With MACE-MPA-0 (machine-learned potential), we obtain for the P_{Al}× defect (site 3 of 6) in Al₃P₂As (space group Pm) (48-atom cell, chemical potentials of the pure elements) a formation energy of 2.72 eV.
Calculations on the V_{N}× defect (next to 3 Hf and 3 Nb) in HfNbN₂ (space group P6̄m2) (48-atom cell, chemical potentials of the pure elements) with HSE06 (remark: doubtful: it includes the strain energy of another functional's geometry) yield a formation energy of 3.07 eV.
With MACE-MPA-0 (machine-learned potential), we obtain for a neutral P-on-As antisite in Sr2Au2PAs (space group P-6m2) (24-atom cell, from the pure elements) a formation energy of 0.05 eV.
Calculations on the Pt_{Ge}× defect (site 2 of 3) in Sr₂Pt₃InGe₄ (space group P4̄m2) (30-atom cell, chemical potentials of the pure elements) with AM05 (remark: doubtful: it includes the strain energy of another functional's geometry) yield a formation energy of 0.72 eV.
With WC, we obtain for the V_{Mo}× defect in NbWMo₂Si₈ (space group I4/mmm) (24-atom cell, chemical potentials of the pure elements) (remark: doubtful: it includes the strain energy of another functional's geometry) a formation energy of 4.23 eV.
Calculations on the V_{Mg}× defect in Mg₃Y₃Rh₂Zn (space group P31m) (27-atom cell, chemical potentials of the pure elements) with HSE06 (remark: doubtful: it includes the strain energy of another functional's geometry) yield a formation energy of 0.39 eV.
Calculations on the V_{Nb}× defect (site 5 of 5) in Nb₁₂Al₃Sn (space group Pmmm) (32-atom cell, chemical potentials of the pure elements) with PET-OMAD-S (machine-learned potential) yield a formation energy of 2.15 eV.
With rVV10, we obtain for the V_{Se}× defect (site 7 of 7) in Ga₄Al₄TeSe₇ (space group P3m1) (48-atom cell, chemical potentials of the pure elements) a formation energy of 2.80 eV.
Calculations on the Te_{Ge}× defect (site 4 of 4) in SnGe₄Se₃Te₂ (space group Cm) (30-atom cell, chemical potentials of the pure elements) with HSE06 (remark: doubtful: it includes the strain energy of another functional's geometry) yield a formation energy of 1.78 eV.
Calculations on the Na_{Li}× defect in NaLiBe₂P₂ (space group P3̄m1) (54-atom cell, chemical potentials of the pure elements) with PET-MAD-S 1.6 (machine-learned potential) yield a formation energy of 0.38 eV.
With r²SCAN, we obtain for a neutral O vacancy (next to 1 Sn and 3 Zn) in CdZn3Sn2O8 (space group R-3m) (28-atom cell, from the pure elements) a formation energy of 3.03 eV.
Calculations on a neutral Mo vacancy in Zr3MoRh2 (space group P4/mmm) (24-atom cell, from the pure elements) with PET-OMat-S (machine-learned potential) yield a formation energy of 1.25 eV.
With r²SCAN, we obtain for the V_{Ag}× defect in BaSrAg₂Sb₂ (space group P3̄m1) (24-atom cell, chemical potentials of the pure elements) a formation energy of 0.59 eV.
Calculations on the V_{Rb}× defect in RbKAuSb (space group P2₁/m) (32-atom cell, chemical potentials of the pure elements) with HSE06 (remark: doubtful: it includes the strain energy of another functional's geometry) yield a formation energy of 1.51 eV.
With HSE06, we obtain for a neutral Al vacancy in Nb2NiAl3 (space group P63/mmc) (36-atom cell, from the pure elements) (remark: doubtful: it includes the strain energy of another functional's geometry) a formation energy of 3.57 eV.
With PBEsol, we obtain for the V_{Al}× defect (next to 8 Al, 3 Nb and 1 Ti) in TiNbWAl₉ (space group Cm) (36-atom cell, chemical potentials of the pure elements) a formation energy of 2.47 eV.
With HSE06, we obtain for a neutral S-on-Hg antisite (site 2 of 3) in MgCdHg6S8 (space group P-42m) (32-atom cell, from the pure elements) a formation energy of 2.32 eV.
Calculations on the V_{S}× defect (site 2 of 4) in TaSn₃S₈ (space group P2/m) (24-atom cell, chemical potentials of the pure elements) with r2SCAN+D3(BJ) yield a formation energy of 2.02 eV.
With r2SCAN+rVV10, we obtain for a neutral F vacancy (site 8 of 10) in CrZnSF5 (space group P1) (32-atom cell, from the pure elements) (remark: doubtful: it includes the strain energy of another functional's geometry) a formation energy of 2.65 eV.
Calculations on the Ge_{Si}× defect (site 1 of 5) in Ru₈GeSi₇ (space group P4/mmm) (32-atom cell, chemical potentials of the pure elements) with r²SCAN yield a formation energy of 1.01 eV.
Calculations on the Pt_{S}× defect (site 3 of 3) in Pt₄S₃Se₄Te (space group Cm) (24-atom cell, chemical potentials of the pure elements) with HSE06 (remark: doubtful: it includes the strain energy of another functional's geometry) yield a formation energy of 0.93 eV.
Calculations on the V_{Sb}× defect (next to 4 Ga) in In₃Ga₃Al₂Sb₈ (space group Cm) (48-atom cell, chemical potentials of the pure elements) with PBEsol (remark: doubtful) yield a formation energy of 2.73 eV.
Calculations on a neutral S vacancy (3-fold site) in Ba2LaCu5S6 (space group C2/m) (42-atom cell, from the pure elements) with PBEsol yield a formation energy of 3.00 eV.
Calculations on a neutral Ag interstitial in Ag2CuAl9 (space group P-3) (36-atom cell, from the pure elements) with PET-OMat-S (machine-learned potential) yield a formation energy of 0.55 eV.